When a surface Ru atom (bonded to 9 Ru, and to Ta of the adsorbate; level with the adsorbate-free surface's top heavy atom) beside intact adsorbed TaF5 on bare Ru(0001) (coverage 0.99 per nm²) is calculated with r2SCAN on r2SCAN+rVV10 geometries, the initial-state Bader charge of Ru (no core hole) is -0.33 e and the Q_Bader of Ru (final state, incl. core-hole charge) is -0.58 e.